Simulation summary

[HSE06-D3(BJ)//r2SCAN+rVV10] α-AlF3(11-20) surface, reaction Al* + 3 F* + 3 H(Me2amd)(g) → Al vacancy + Al(Me2amd)3(g) + 3 HF(g) (Me2amd = N,N'-dimethylacetamidinate) at a top Al atom (originally bonded to 5 F), surface area of 1.39 nm² per cell (remark: r2SCAN+rVV10 missed its lab check on which materials etch): overall energy of reaction per atom etched = 4.64 eV
[PBEsol on r2SCAN geometries] MoP (P-6m2), Zn migration by the vacancy mechanism, on P's site, paired with a vacancy of P (remark: not checked against measurements): solute–vacancy binding energy (positive = attractive) = -0.02 eV
[HSE06 on r2SCAN geometries] amorphous gallium zinc oxide with an atomic Ga:Zn ratio of 5:1, O atom (bonded to 3 Ga and 1 Zn; to 2 Ga and 1 Zn without the defect; 2.48 Å from the defect) at an O vacancy (charge 0; the missing O was bonded to 2 Ga and 1 Zn; nearest metals Ga at 1.3 Å, Zn at 1.8 Å, Ga at 2.4 Å, Ga at 2.9 Å and Zn at 3.5 Å) (remark: such values missed their lab check; a learned potential made the glass): ¹⁷O quadrupolar coupling constant C_Q = 3.44 MHz
[PBEsol ΔSCF on r2SCAN+rVV10 geometries] NH2-terminated GaN(0001) with NH3 replacing NH2 on one in four of the top Ga atoms, O atom (in C5HF6O2, which has no bond to the surface; bonded to C; accepting an H bond from N; one of 2 alike) of reacted hexafluoroacetylacetone (enol) (split into C5HF6O2 (with no bond to the surface) and H (on N)), adsorption density 0.95 nm⁻² (remark: its lab check passed, but had no case like this; the slab has an unscreened polarization field; the slab's own field lowers the top's lines by roughly 0.2 eV against the substrate's; other products may be lower): O 1s BE (vs. E_vac of the adsorbate-free surface, one-point calibration to experiment) = 535.30 eV
[HSE06+D3(BJ)] an O dangling bond (backed by one Si) with added H near the interface of amorphous SiO2 on monolayer MoS2, 1.5 Å into the amorphous SiO2 from interface 1 (remark: one site in one model; a lower structure may be missing; this method missed its lab check): E_bind (free H atom reference, >0 = bound), EF = E_VBM of single-layer MoS2 = 5.48 eV, binding energy (positive if bound) relative to a free H atom, Fermi level at mid-gap of monolayer MoS2 = 4.42 eV, ΔEb (positive if bound) vs. a free H atom, EF = Ec of monolayer MoS2 = 3.36 eV
[r2SCAN+rVV10] Ge4SeS3 (P-1), C on Ge's site, an ordered alloy, on the 2i site with 2 S + 1 Se neighbours at a mean 2.47 Å: QTAIM charge of the C atom with the defect in the +2 charge state = -0.56 e, QTAIM charge of the C atom with the defect in the +1 charge state = -0.48 e, QTAIM charge of the C atom with the defect in the 0 charge state = -0.58 e, QTAIM charge of the C atom with the defect in the -1 charge state = -0.68 e, QTAIM charge of the C atom with the defect in the -2 charge state = -0.77 e
[r2SCAN+rVV10] CHF3 adsorbed on the clean Cu(100) surface, molecularly adsorbed at 0.99 per nm²: surface distortion energy = 0.00 eV, adsorbate distortion energy = 0.00 eV, interaction term of the adsorption energy, with adsorbate and surface in their deformed geometries = -0.25 eV, nonlocal dispersion component of E_ads = -0.16 eV, change in vibrational zero-point energy (ZPE) due to adsorption = 0.00 eV, highest harmonic wavenumber of the adsorbate = 3071 cm⁻¹
[r2SCAN ΔSCF] CdTe (cadmium telluride), copper substitutional on cadmium, charge -1, atom: Te with 1 Cu at 2.61 Å and 3 Cd at 2.82 Å, 2.6 Å from the defect (remark: such values missed their lab check, which had only other elements): Te 3d core-level binding energy shift from the defect-free crystal = -0.41 eV, initial-state Te 3d binding-energy shift with respect to the pristine crystal = -0.40 eV, final-state term of the Te 3d CLS (referenced to the defect-free bulk) = -0.01 eV
[ωB97M-V/SMD//B3LYP-D4] TiF3-OSi(OH)3 (cluster model of titanium silicate) undergoing acid hydrolysis of its Ti-O bond by H3O⁺ in water, 3 additional explicit water molecules, 1 M etchant, hydrolysis (remark: this method missed its lab check; includes the metal's uptake of water; the metal may hold too few waters; forms with a further bridge, which can be much lower, were left out): ΔE_elec of the reactant complex vs. separated reactants = -89.8 kJ mol⁻¹, relative electronic energy of the Ti–O cleavage transition state (separated reactants as zero) = -36.2 kJ mol⁻¹, product complex (PC) electronic energy relative to infinitely separated reactants = -85.4 kJ mol⁻¹
[DD-RSH-CAM] Pb2ZrTiO6 (PZT 50/50) (R3m), gadolinium substitutional on titanium (remark: this charge state isn't settled): d_min(Gd–O), q = +1 = 2.14 angstrom, magnitude of the Gd displacement from its lattice site for defect charge +1 = 0.17 angstrom, d_min(Gd–O), q = 0 = 2.18 angstrom, magnitude of the Gd displacement from its lattice site for defect charge 0 = 0.12 angstrom, d_min(Gd–O), q = -1 = 2.17 angstrom, magnitude of the Gd displacement from its lattice site for defect charge -1 = 0.02 angstrom
[DFT (r2SCAN)] CoSi2 (cobalt disilicide) (Fm-3m), (210) cleavage, fluorite, interlayer spacing at the cut 0.59 Å, complementary Co and Si terminations (remark: r2SCAN probably overstates the clean faces' magnetism): cohesive stress at a rigid separation of 0.15 Å = 17.8 GPa, cohesive stress at a rigid separation of 0.3 Å = 27.0 GPa, cohesive stress at a rigid separation of 0.45 Å = 30.6 GPa, cohesive stress at a rigid separation of 0.52 Å = 31.2 GPa, cohesive stress at a rigid separation of 0.6 Å = 30.6 GPa, cohesive stress at a rigid separation of 0.8 Å = 28.1 GPa
[harmonic transition-state theory on rev-vdW-DF2] reaction Mo((CH3)3CN)2(N(CH3)2)2* → Mo((CH3)3CN)2(CH3NCH2)(N(CH3)2)* + H* on Mo(321) precovered with 3.0 N(CH3)2 per nm², in-plane cell area 1.67 nm² (remark: this method missed its lab check on clean surfaces' barriers; any barrier to entering the layer is left out; may be too fast, as any rise to the separated fragments isn't counted; further bonds break past the saddle): log10 of the reactive sticking probability at 300 °C, assuming no blocking by the layer = -15.2
[DFT-PBEsol] AlN(10-10) passivated with one OH group on every outermost Al and one H atom on every outermost N, band of the Al-O stretch of OH bonded to Al (mixed with the bend of OH bonded to Al; 3 modes per cell) at the reacting site before the step O-H* + SiMe3(NMe2) → O-SiMe3* + HNMe2, in-plane cell area of 0.9 nm²: ω_harm (intensity-weighted mean) = 760 cm⁻¹
[HISS] Si vacancy near the SiO2 interface on both polar faces of 4H-SiC (model 3), 4H-SiC(0001) Si face against SiO2, interface 1, 3.2 Å into the 4H-SiC, 4 C nearest neighbours (remark: one site in one model; the defect moves or rebonds away from this site; the same calculation in HSE06 missed its lab check): Et − Ev (+2/+1), 4H-SiC = 1.28 eV
[rev-vdW-DF2] elementary step CH3CNCH3* + * → CH3N* + CH3C* on Al-terminated NiAl(100): d(C–N) at the transition state for the bond being cleaved = 2.72 angstrom, absolute value of the transition-state imaginary frequency, frozen slab = 140 cm⁻¹, transition-state net Bader charge of the adsorbate = -2.63 e, ZPE correction to the forward barrier = -0.10 eV
[RPBE on r2SCAN geometries] TaN (tantalum nitride) (P-6m2), scandium diffusing by the vacancy mechanism, occupying the Ta lattice site, associated with a missing Ta atom (remark: not checked against measurements; activation energies built on it missed their lab check): migration barrier within the (001) plane = 3.70 eV, upper bound on the 3D migration barrier = 4.02 eV, highest saddle-point energy for solute jumps, relative to the most stable solute–vacancy pair = 2.01 eV